an O vacancy with added 2 H near the interface of amorphous SiO2 on amorphous InGaZnO4 (6.3 Å into the amorphous InGaZnO4 from interface 2) was studied in r²SCAN (remark: one site in one model; shallow levels aren't counted; the passivant doesn't stay bonded at the defect; includes a wider rearrangement of the stack; its depth differs with its charge), where its equilibrium charge state over the entire bandgap of amorphous InGaZnO4 equals 4 e.